Crystal  Symmetry  Case  Method  Remark  net magnetic moment μ [Bohr magnetons per atom]
ErNi4Ag  #216  ε_biax = -0.5% in the (001) plane  r2SCAN  doubtful  0.74